Simulation summary

| Crystal | Symmetry | System | Theory | Remark | Result | observed |
|---|---|---|---|---|---|---|
| substitutional C at the Si site 4.2 Å below the Si-terminated (011) surface of MnP-type RhSi | - | lattice constants ordered b < a < c | rev-vdW-DF2 | this method missed its lab check on pure metals | E$_{sub}$ (C from CH$_4$(g) − 2 H$_2$(g), Si to Si(s)) 4.89 eV | - |
| reaction Ru(MeCp)2(g) + 12 H2(g) → Ru(s) + 5/2 C2H4(g) + 7 CH4(g) | - | - | RPBE//rev-vdW-DF2 | this method missed its lab check, putting depositions too far uphill | ΔE$_{rxn}$ (electronic) -8.25 eV; reaction free energy at 200 °C with each gas at 1 bar -5.35 eV; reaction free energy at 300 °C with each gas at 1 bar -5.11 eV; reaction free energy at 400 °C with each gas at 1 bar -4.82 eV | - |
| O$_2$Si | P3$_1$21 | α-quartz type, under purely uniaxial tensile stress along [2-1-13] | r²SCAN | the indices depend on the axes' setting, which may be turned 180° about c from the usual one | d(Si–O) of the most stretched bond at tensile strain ε = 30% 1.821 angstrom; d(Si–O) of the most stretched bond at tensile strain ε = 31.2% 1.834 angstrom; d(Si–O) of the most stretched bond at tensile strain ε = 31.9% 1.845 angstrom | - |
| PF$_3$ adsorbed on the Mo (110) facet | - | - | RPBE//rev-vdW-DF2 | the same calculation in rev-vdW-DF2 missed its lab check | chemisorption or physisorption energy (negative if bound) -0.92 eV; reaction energy to form it from the gases HF, PH$_3$ and H$_2$ -1.94 eV | - |
| clean anatase TiO2(101) with adsorbed AlCl3 | - | coverage 0.86 per nm², intact | r2SCAN+rVV10 | - | net Bader charge of the adsorbate 0.11 e; adsorption-induced vacuum level shift 0.76 eV | - |
| bixbyite-phase Y$_2$O$_3$(111) after hydroxylation, with 3.1 OH/nm² in bridging positions | - | surface Y atom (bonded to 6 O, and to Cl of the adsorbate; 1.6 Å below the adsorbate-free surface's top heavy atom) beside the adsorbed product of the step O-H* + HfCl4 → O-HfCl3* + HCl, at a coverage of 0.52/nm² | r2SCAN+rVV10 | the product may have lower forms | shortest Y–O bond length 2.16 angstrom; Y-O bond length (max) 2.54 angstrom; bond length between surface Y and adsorbate Cl 2.96 angstrom | - |
| gaseous Me2C=CH2 | - | name: isobutene | ωB97M-V//ωB97X-D3(BJ) | - | energy change on structural relaxation of the cation after vertical ionization -0.29 eV | - |
| Si(OEt)4 adsorbed on chlorinated monoclinic HfO2(-111), with 2.3 terminal Cl and 6.9 bridging Cl per nm² | - | intact molecule, surface coverage 0.76 nm^-2 | r2SCAN+rVV10 | - | net Bader charge of the adsorbate 0.01 e; adsorption-induced vacuum level shift -0.18 eV | - |
| gas-phase electron-impact dissociative ionization e + VO$_2$Br → VO$_2$⁺ + Br + 2e | - | - | PBE0-D3(BJ)//ωB97X-D3(BJ) | not checked against measurements | thermodynamic threshold energy at 0 K 12.32 eV | - |
| a-In–Ga–Zn–O with cation ratio In:Ga:Zn = 4:2:3 | - | O atom (neighbours Ga at 1.87 Å (which has 4 O), Zn at 2.04 Å (4 O), In at 2.19 Å (6 O), In at 2.23 Å (6 O); 2.38 Å from the defect) at interstitial H (charge -1; as H on metal; nearest metals In at 1.8 Å, Zn at 1.8 Å, Ga at 2.8 Å, In at 2.9 Å and Zn at 3.0 Å) | HSE06 ΔSCF on r2SCAN geometries | not checked against measurements; a learned potential made the glass; usually not the lowest form at this charge; without the cell's charged background, about 0.2 eV higher per unit of positive charge | O 1s core-level shift (CLS) from the mean O binding energy in the pristine film 0.18 eV | - |
| gaseous VH2 | - | name: vanadium dihydride | ωB97M-V//ωB97X-D3(BJ) | - | V 3d character of the excess-electron orbital in the relaxed anion 56 %; V 4s character of the excess-electron orbital in the relaxed anion 41 %; root-mean-square radius of the excess electron's orbital at the optimized anion geometry 1.9 angstrom | - |
| gas-phase reaction Nb(OiPr)5 + H2O → Nb(OH)(OiPr)4 + iPrOH | - | - | ωB97M-V//PBE0-D3(BJ) | not checked against measurements | ΔH(298 K) of reaction 11.6 kJ/mol; reaction Gibbs free energy at 298 K and 1 bar 3 kJ/mol; reaction Gibbs free energy at 500 K and 1 bar -6 kJ/mol; reaction Gibbs free energy at 700 K and 1 bar -15 kJ/mol | - |
| Cu(111) (clean surface) | - | reaction Hf(NEtMe)4 → Hf(NEtMe)3* + NEtMe* (Hf(NEtMe)4 = tetrakis(ethylmethylamido)hafnium) at a full inhibitor layer of butanethiol (bound by BuSH → C4H9S* + ½ H2; 6.1 per nm²), less one molecule per cell,, supercell area 1.48 nm², p$_{gas}$ = 10 Pa | transition-state theory on r2SCAN+rVV10 | not checked against measurements; a surface atom is drawn up, over an unknown barrier; from a constrained structure, not a true saddle; the final products' energy is unknown; with estimated vibrations | log₁₀ of the net reaction rate per surface site (s⁻¹) at 150 °C, side reactions ignored -44.7; log₁₀ of the net reaction rate per surface site (s⁻¹) at 250 °C, side reactions ignored -37.3; log₁₀ of the net reaction rate per surface site (s⁻¹) at 350 °C, side reactions ignored -32.2 | - |
| N_O in amorphous In-Ga-Zn-O (In:Ga:Zn = 3:2:1) | - | on the oxygen site formerly bound to gallium at 1.87 Å, zinc at 2.04 and 2.09 Å and indium at 2.10 Å | HISS | a learned potential made the glass; not checked against measurements, and a related check on crystals missed; a single hole may be bound too weakly; one site in one model; includes a lasting rearrangement of the glass | effective correlation energy U_eff 0.05 eV | - |
| ZB AlN containing 16.7% gallium (cation basis) | - | stress-free, Al$_{40}$Ga$_8$N$_{48}$ SQS supercell, one configuration | GGA-PBEsol | the same calculation in HSE06 missed its lab check | calculated bandgap energy (counting any defect levels) 3.19 eV | - |
| aqueous cleavage of the Si-H bond of SiH-H on an edge of a ten-atom cage cut from silicon and capped with H, as on a (100) face (a cluster model of silicon) by HF2⁻ | - | 3 additional explicit H₂O, etchant at 1 mol L⁻¹, associative reaction path | PBE0-D3(BJ)/SMD//B3LYP-D4 | this method missed its lab check; a structure keeps a stray imaginary mode; the vibrations don't confirm a saddle; B3LYP-D4 and ωB97M-V disagree, so the saddle may be misplaced | Gibbs free energy of activation ΔG‡ at 25 °C for the greatest climb from the reactants or any previously reached minimum 112.6 kJ/mol; common logarithm of the transition-state theory (TST) rate per bond per second in 1 molar etchant at 25 °C -6.9 | - |
| bare (100) facet of MnO | - | reaction Mn* + Zn(CH3)2(g) → [1 Zn in Mn's place]* + Mn(CH3)2(g) at a top Mn atom (originally bonded to 5 O), surface unit cell of 1.35 nm² | HSE06-D3(BJ)//r2SCAN+rVV10 | not checked against measurements | energy change of the conversion reaction 2.18 eV | - |
| gas-phase dissociative ionization e⁻ + Ir(MeCp)(chd) → Ir(MeCp) + chd⁺ + 2 e⁻ | - | chd: 1,3-cyclohexadiene | B2GP-PLYP-D3(BJ)//ωB97X-D3(BJ) | not checked against measurements | thermodynamic threshold energy at 0 K 13.26 eV | - |
| CoSi2 | Fm-3m | Si vacancy | GGA-PBEsol | the same calculation in r2SCAN missed its lab check on diffusion in compounds | effective E$_f$ of the defect in stoichiometric material at 300 °C 2.51 eV | - |
| unsupported 6-cation-layer HfO$_2$ (-111) slab cleaved from the monoclinic P21/c phase | - | bare, defects per 44 Å²: 2 Sc on Hf and 1 V_O, dopant position: cation layer 1 (surface) | r2SCAN on r2SCAN+rVV10 geometries | the same calculation in r2SCAN+rVV10 missed its lab check | segregation energy from the film's middle (negative if favorable) -0.723 eV per Sc | - |
| gaseous SnMeI3 | - | name: triiodo(methyl)tin | CCSD(T)//ωB97X-D3(BJ) | not checked against measurements | IE_v 9.38 eV; adiabatic ionisation potential (AIP) 8.98 eV; adiabatic electron affinity 2.14 eV | - |
| GaInO$_4$Zn | P2/m | point defect Au$_{Ga}$, Ga and Zn ordered in rows, charge 0, atom: O with 2 Zn at 1.91 Å and 1 Ga at 1.92 Å, 2.5 Å from the defect | HSE06 ΔSCF on r2SCAN geometries | such values missed their lab check | O 1s BE shift referenced to the same crystallographic site in the pristine host -0.92 eV; O 1s XPS chemical shift vs. the mean of all oxygen sites in the defect-free crystal -0.85 eV | - |
| SiGe (F-43m) with C on 6.25% of the Si sites (1.5×10²¹ cm⁻³) | - | ordered alloy, periodic array of neutral dopants, at the undoped r2SCAN lattice, no spin-orbit coupling | LAK on r2SCAN geometries | not checked against measurements | E$_V$(doped) − E$_V$(undoped) with the host cores aligned -0.012 eV; unfolded weight at the valence band edge E$_v$ 94 %; atom-projected weight of C at the valence band edge E$_V$ 2.8 %; CBM shift upon doping, with host-core alignment -0.001 eV; remaining spectral weight at the bottom of the conduction band 93 %; C-projected weight of the conduction-band edge 4.1 % | - |
| otherwise H-saturated Si(001)(2×1) | - | reaction SiHCl3(g) → SiCl3* + H* (dissociative adsorption) at neighbouring atoms of two dimers in one row (bare Si and bare Si), surface cell area 2.36 nm² | transition-state theory on r2SCAN+rVV10 | this method missed its lab check on barriers | log rate (base 10, s⁻¹ per free site) with the gas at 1 Torr as the initial state, at 400 °C 3.2; log rate (base 10, s⁻¹ per free site) with the gas at 1 Torr as the initial state, at 600 °C 3.0; log rate (base 10, s⁻¹ per free site) with the gas at 1 Torr as the initial state, at 800 °C 2.9; log rate (base 10, s⁻¹ per free site) with the gas at 1 Torr as the initial state, at 1000 °C 2.8; log10 of the surface reaction rate constant in s⁻¹, starting from the adsorbed state, at 400 °C 11.8; log10 of the surface reaction rate constant in s⁻¹, starting from the adsorbed state, at 600 °C 11.9 | - |
| non-crystalline Ga$_2$O$_3$ | - | H atom (of a hydroxyl; nearest O at 0.967 and 2.70 Å; its O has Ga at 1.96 Å (which has 5 O), Ga at 2.12 Å (4 O)) at interstitial H (charge -1; as a hydroxyl; nearest metals Ga at 2.4 Å, Ga at 2.7 Å, Ga at 3.6 Å, Ga at 3.7 Å and Ga at 3.7 Å) | HSE06 on r2SCAN geometries | such values missed their lab check, which had only other elements; a learned potential made the glass; metals trap two of the electrons, and in HSE06 such forms are almost never as stable as charge +1 | ²H QCC (C_Q) 0.308 MHz; EFG tensor asymmetry 0.03 | - |
| (103)-oriented Al$_3$Zr surface | I4/mmm | outer planes as cut: Al/Zr/Al/Al at depths of 0.0/0.5/0.8/1.2 Å, axes: 4.0 × 4.0 × 17.3 Å | RPBE//rev-vdW-DF2 | not checked against measurements | WF 4.08 eV | Al3Zr (phase not stated): work function = 3.31 eV (1400 K, approximate) |
| amorphous In-Ga-O with In:Ga = 3:1 | - | random atom, no defects introduced | r2SCAN ΔSCF | not checked against measurements; a learned potential made the glass | mean In 3d core-level binding-energy shift over 8 sites (relative to the In mean in the defect-free film) 0.01 eV; In 3d BE shift vs. the defect-free film's In mean (lowest of 8 sites) -0.32 eV; XPS binding-energy shift of In 3d from the indium average in the defect-free film (highest value among 8 sites) 0.35 eV; 1-sigma scatter of the indium 3d core-electron binding energy shift (ΔCEBE) across 8 sites 0.23 eV; average In 3d binding energy shift of the 5 In atoms coordinated by 5 O, with respect to the In average in the defect-free film 0.07 eV; average In 3d binding energy shift of the 3 In atoms coordinated by 6 O, with respect to the In average in the defect-free film -0.09 eV | - |
| the gas-phase dissociative electron attachment e⁻ + IrMe(CO)3 → Ir(CO)3⁻ + CH3 | - | - | ωB97M-V//ωB97X-D3(BJ) | not checked against measurements | thermodynamic threshold energy at 0 K 0.43 eV | - |
| isolated neutral P–Te atom pair | - | energies in the center-of-mass system, classical scattering by the repulsive branch of the lowest state identified | scalar-relativistic ωB97M-V | not checked against measurements | transport cross section at 100 eV 4.34 Å²; transport cross section at 300 eV 2.54 Å²; transport cross section at 1000 eV 1.31 Å²; transport cross section at 3000 eV 0.622 Å² | - |
| atomic Cl adsorbed on Ge(111), with one H on each top Ge atom | - | coverage 0.80 per nm² | r2SCAN+rVV10 | at best metastable, as a reacted form is lower in r2SCAN+rVV10; a bond of the surface opens | shortest Cl-Ge bond length between adsorbate and surface 2.21 angstrom | - |
| the gas-phase dissociative ionization e⁻ + GaCl2(NHtBu) → GaCl2⁺ + NHtBu + 2 e⁻ | - | - | PBE0-D3(BJ)//ωB97X-D3(BJ) | not checked against measurements | thermodynamic threshold energy at 0 K 11.49 eV | - |
| gaseous ZrCl2 | - | name: zirconium dichloride | PBE0-D3(BJ)//ωB97X-D3(BJ) | not checked against measurements | adiabatic ionisation potential (AIP) 7.22 eV; vertical electron affinity 1.21 eV; adiabatic electron affinity 1.27 eV; vertical photodetachment energy of the anion 1.34 eV | - |